DFT results

amorphous ternary oxide containing indium and zinc in a mole ratio of 2 to 1, O atom (bonded to 4 In; 2.84 Å from the defect) at an O vacancy (charge +2; the missing O was bonded to 3 In; nearest metals In at 2.4 Å, In at 2.5 Å, Zn at 2.8 Å, In at 3.2 Å and In at 3.4 Å) by HSE06 on r²SCAN geometries (remark: such values missed their lab check; a learned potential made the glass) => ¹⁷O quadrupole coupling constant (C_Q) 3.90 MHz
amorphous multicomponent oxide with In, Ga and Zn cations in a mole ratio of 1:1:2, O atom (bonded to 1 In and 3 Zn; 2.95 Å from the defect) at interstitial H (charge -1; as H on metal; nearest metals Zn at 1.8 Å, Zn at 1.8 Å, Zn at 2.5 Å, Zn at 2.7 Å and In at 3.0 Å) by r²SCAN (remark: such values missed their lab check; a learned potential made the glass; usually not the lowest form at this charge) => ¹⁷O quadrupole coupling constant (C_Q) 3.07 MHz, ηQ 0.27
am-Ga₂O₃, O atom (bonded to 3 Ga; to 4 Ga without the defect; 3.03 Å from the defect) at interstitial H (charge +1; as a hydroxyl; nearest metals Ga at 2.3 Å, Ga at 2.3 Å, Ga at 2.5 Å, Ga at 2.5 Å and Ga at 3.1 Å) by HSE06 on r²SCAN geometries (remark: such values missed their lab check; a learned potential made the glass) => ¹⁷O quadrupole coupling constant (C_Q) -4.44 MHz
amorphous multicomponent oxide with In, Ga and Zn cations in a mole ratio of 1:4:1, O atom (bonded to 4 Ga at 1.89 to 2.12 Å), defect-free quenched configuration #8 by r²SCAN with semicore states (remark: such values missed their lab check; a learned potential made the glass) => ¹⁷O quadrupole coupling constant (C_Q) 1.87 MHz
amorphous ternary oxide containing indium and gallium in a mole ratio of 1 to 2, O atom (bonded to 2 In and 1 Ga at 1.89 to 2.17 Å), defect-free quenched configuration #6 by LAK on r²SCAN geometries (remark: such values missed their lab check; a learned potential made the glass) => ¹⁷O quadrupole coupling constant (C_Q) 4.81 MHz
amorphous multicomponent oxide with In, Ga and Zn cations in a mole ratio of 3:2:1, O atom (bonded to 2 In and 1 Ga; 3.58 Å from the defect) at an O vacancy (charge +2; the missing O was bonded to 1 In and 2 Ga; nearest metals Ga at 1.7 Å, In at 2.4 Å, Ga at 2.9 Å, Ga at 3.0 Å and In at 3.4 Å) by LAK on r²SCAN geometries (remark: such values missed their lab check; a learned potential made the glass; includes a lasting rearrangement of the glass) => ¹⁷O quadrupole coupling constant (C_Q) 5.55 MHz
amorphous ternary oxide containing indium and gallium in a mole ratio of 1 to 5, O atom (bonded to 1 In and 2 Ga; 3.51 Å from the defect) at an O vacancy (charge +2; the missing O was bonded to 3 Ga; nearest metals Ga at 1.7 Å, Ga at 2.1 Å, Ga at 2.2 Å, Ga at 2.5 Å and Ga at 3.3 Å) by r²SCAN (remark: such values missed their lab check; a learned potential made the glass; the sign means little, as η is near 1) => ¹⁷O quadrupole coupling constant (C_Q) -4.55 MHz, ηQ 0.99
amorphous In-Ga oxide (In:Ga = 2:1), O atom (bonded to 3 In and 1 Ga; to 2 In and 1 Ga without the defect; 3.21 Å from the defect) at an O vacancy (charge 0; the missing O was bonded to 2 In and 1 Ga; nearest metals Ga at 1.7 Å, In at 1.9 Å, In at 2.4 Å, In at 3.0 Å and Ga at 3.1 Å) by r²SCAN (remark: such values missed their lab check; a learned potential made the glass) => ¹⁷O quadrupole coupling constant (C_Q) 3.14 MHz, ηQ 0.22
amorphous Ga-Zn oxide (Ga:Zn = 2:1), O atom (bonded to 2 Ga and 2 Zn at 1.85 to 2.11 Å), defect-free, quenched sample 7 by r²SCAN with semicore states (remark: such values missed their lab check; a learned potential made the glass) => ¹⁷O quadrupole coupling constant (C_Q) 3.17 MHz
amorphous ternary oxide containing indium and zinc in a mole ratio of 5 to 1, O atom (bonded to 3 In and 1 Zn; 3.00 Å from the defect) at an O vacancy (charge +2; the missing O was bonded to 1 In and 2 Zn; nearest metals Zn at 2.0 Å, Zn at 2.1 Å, In at 2.3 Å, Zn at 3.2 Å and In at 3.6 Å) by r²SCAN (remark: such values missed their lab check; a learned potential made the glass) => ¹⁷O quadrupole coupling constant (C_Q) 2.32 MHz, ηQ 0.76
amorphous ternary oxide containing gallium and zinc in a mole ratio of 5 to 1, O atom (bonded to 2 Ga and 1 Zn; 3.55 Å from the defect) at an O vacancy holding two H (charge +2; as one H on metal and a hydroxyl; the missing O was bonded to 3 Ga; nearest metals Ga at 1.9 Å, Ga at 2.0 Å, Ga at 2.1 Å, Zn at 3.0 Å and Ga at 3.1 Å) by LAK on r²SCAN geometries (remark: such values missed their lab check; a learned potential made the glass; the sign means little, as η is near 1) => ¹⁷O quadrupole coupling constant (C_Q) 4.31 MHz
amorphous multicomponent oxide with In, Ga and Zn cations in a mole ratio of 2:3:1, O atom (bonded to 2 In and 1 Zn at 1.96 to 2.15 Å), defect-free quenched configuration #3 by LAK on r²SCAN geometries (remark: such values missed their lab check; a learned potential made the glass; the sign means little, as η is near 1) => ¹⁷O quadrupole coupling constant (C_Q) -2.55 MHz
amorphous ternary oxide containing indium and zinc in a mole ratio of 1 to 3, O atom (bonded to 4 Zn at 1.91 to 1.99 Å), defect-free quenched configuration #7 by LAK on r²SCAN geometries (remark: such values missed their lab check; a learned potential made the glass) => ¹⁷O quadrupole coupling constant (C_Q) 2.78 MHz
amorphous multicomponent oxide with In, Ga and Zn cations in a mole ratio of 1:1:4, O atom (bonded to 1 In and 2 Zn at 1.92 to 2.07 Å), defect-free quenched configuration #6 by LAK on r²SCAN geometries (remark: such values missed their lab check; a learned potential made the glass; the sign means little, as η is near 1) => ¹⁷O quadrupole coupling constant (C_Q) 2.58 MHz
amorphous In-Ga-Zn oxide (In:Ga:Zn = 1:3:6), O atom (bonded to 1 In, 1 Ga and 2 Zn; 3.26 Å from the defect) at interstitial H (charge -1; as a hydroxyl; nearest metals Zn at 2.6 Å, Zn at 2.6 Å, Zn at 2.6 Å, Ga at 2.6 Å and Zn at 2.8 Å) by LAK on r²SCAN geometries (remark: such values missed their lab check; a learned potential made the glass; it may ionize in a larger cell; metals trap two of the electrons, and in HSE06 such forms are almost never as stable as charge +1; includes a lasting rearrangement of the glass) => ¹⁷O quadrupole coupling constant (C_Q) 2.66 MHz
amorphous In-Ga oxide (In:Ga = 1:1), O atom (bonded to 1 In and 2 Ga; 3.95 Å from the defect) at interstitial H (charge +1; as a hydroxyl; nearest metals In at 2.5 Å, Ga at 2.5 Å, Ga at 2.7 Å, Ga at 3.1 Å and Ga at 3.1 Å) by HSE06 on r²SCAN geometries (remark: such values missed their lab check; a learned potential made the glass; includes a lasting rearrangement of the glass) => ¹⁷O quadrupole coupling constant (C_Q) 5.27 MHz